r²SCAN gives the (021) facet of Zr₃As [Cmcm] a work function of 3.7 eV.

r2SCAN+rVV10 predicts that realgar (As₄S₄) [P2₁/c] has an energy of formation of -0.1 eV/atom. In the lab, As4S4 (P21/c) shows a formation enthalpy of -30.9 kJ/mol for AsS (realgar, 298.15 K).